Calculated properties

Crystal; Case; Theory; Remark; C44 [GPa]; C55 [GPa]; C66 [GPa]
polar Pca2₁ Hf₀.₅Zr₀.₅O₂ with cation-site Gd and anion-site F fractions of 6.25% and 3.12% respectively; zero external stress, one Hf₁₅Zr₁₅Gd₂O₆₂F₂ SQS supercell, one domain, index 1 for the long axis and 3 for the polar axis, pointing along P relative to fluorite; r²SCAN+rVV10; not checked against measurements; 89; 88; 125
Te-doped polar orthorhombic Hf₀.₅Zr₀.₅O₂ (Pca2₁) with Te on 6.25% of cation sites; zero external stress, one Hf₁₅Zr₁₅Te₂O₆₄ SQS supercell, one domain, index 1 for the long axis and 3 for the polar axis, pointing along P relative to fluorite; DFT-HSE06; not checked against measurements; 93; 86; 119
ZrO₂ (Pca2₁); coherently strained (111) film, +2% biaxial, single ferroelectric domain, 1-axis long, 3-axis parallel to the fluorite-referenced polarization; r²SCAN+rVV10; not checked against measurements; 81; 70; 108
polar orthorhombic (Pca21) ZrO2 with Sb on 12.5% of the cation sites and compensating vacancies on 3.12% of the O sites; stress-free, one quasi-random Zr28Sb4O62 cell, single domain, axis 1 the long one and 3 along the polarization as counted from fluorite; DFT (LDA); not checked against measurements; 75; 65; 100